Computed values

RPBE gives Ba1 O6 Pb1 Ti2 [Amm2, no. 38] an enthalpy of formation of -2.55 eV per atom.
PBE gives 24R-SiC [R3m] (remark: doubtful: it includes the strain energy of another functional's geometry) an enthalpy of formation of -0.27 eV per atom. When SiC (phase not stated) is measured, the formation enthalpy is -15 kcal/mol (298 K).
AM05 predicts that Ge3 Pt8 Si1 [Pmm2, no. 25] (remark: doubtful: it includes the strain energy of another functional's geometry) has an enthalpy of formation of -0.30 eV per atom.
MS2 predicts that Al1 In3 P3 Sb1 [Pmm2, no. 25] (remark: doubtful: it includes the strain energy of another functional's geometry) has an enthalpy of formation of -0.26 eV per atom.
SevenNet-0 (machine-learned potential) predicts that Cs1 F2 K1 [R-3m, no. 166] has an enthalpy of formation of -2.65 eV per atom.
PBE predicts that Ru2 Ta1 Ti1 [P4/mmm, no. 123] has an enthalpy of formation of -0.53 eV per atom.
PBE gives C2 Nb1 Si1 [P63mc, no. 186] an enthalpy of formation of 0.10 eV per atom.
PET-MAD-S 1.6 (machine-learned potential) gives Ag1 F2 K1 [P-3m1, no. 164] an enthalpy of formation of -1.98 eV per atom.
PBEsol gives Pb2FeTaO6 [P4/mmm] (remark: not the ground state) an enthalpy of formation of -1.84 eV per atom.
PBE predicts that zincblende beryllium oxide has an enthalpy of formation of -2.73 eV per atom. Experimentally, BeO (hexagonal, P63mc) has a formation enthalpy of -610.9 kJ/mol, or -3.166 eV/atom (293 K).
WC gives Li1 Si2 [P-3m1, no. 164] an enthalpy of formation of 0.04 eV per atom.
LDA gives ZrS2 [P42/nmc] (remark: doubtful: it includes the strain energy of another functional's geometry) an enthalpy of formation of -1.54 eV per atom. Experiment gives ZrS2 (P-3m1) a formation enthalpy of -135.3 kcal/mol (298 K).